Simulation summary

1. MgCdZn₂O₄ (Pm): MACE-MPA-0 (machine-learned potential) (remark: without LO-TO splitting) highest optical phonon frequency at Γ 547 cm-1